compound & symmetry & functional & density of states N(E) averaged over approximately E$_{F}$ ± 0.4 eV [states/eV per atom] & spin polarization around the Fermi energy [%] & maximum atom-resolved spin moment [μ_B] & alloy formation enthalpy from the R3m parent compounds NiCu$_{3}$Al and NiAg$_{3}$Al [meV atom⁻¹] \\
\hline
Ag3 Al2 Cu3 Ni2 & Pm & WC & 0.637 & -17.17 & 0.237 & 34.91 \\